Simulation summary

TcBaN₃ [Cmcm] by PBEsol -> incompressibility 90 GPa
GaNaSiO₄ [I4̄] by PBEsol -> incompressibility 52 GPa